Compound; Symmetry; Method; Result
ZrTi4Ru; C2/m; DFT (r2SCAN); "plasma energy 2.81 eV; RMS Fermi velocity 2.40 ×10⁵ m/s; product of resistivity and mean free path 17.1 ×10⁻¹⁶ Ω m²; smallest intraband plasma frequency 2.45 eV; largest principal plasma frequency 3.09 eV; ρ0λ along the best axis 13.9 ×10⁻¹⁶ Ω m²"
monoclinic Mg8Au2Ga; #12; DFT (r2SCAN); "L* (CIELAB colour) 90; redness (a*) 1; CIELAB yellow-blue coordinate b* 2; colour coordinate C* (CIELAB) 2"
rhombohedral Sr2IrAl2; #166; DFT (r2SCAN); formation energy per atom -0.52 eV/atom
orthorhombic Rb2TaNiS4; #70; r2SCAN+rVV10; "mean Bader charge on rubidium atoms 0.83 e; mean Bader charge on nickel atoms 0.50 e; mean Bader charge on tantalum atoms 1.93 e; mean Bader charge on sulfur atoms -1.02 e"